Calculated properties

compound, system, theory, remark, peak total electron-impact ionization cross section [Å²], electron energy at the peak of the ionization cross section [eV]
gaseous Zr(OH), name: hydroxozirconium, binary-encounter-Bethe (BEB) theory on G0W0 levels//ωB97X-D3(BJ), not checked against measurements, 9.22, 52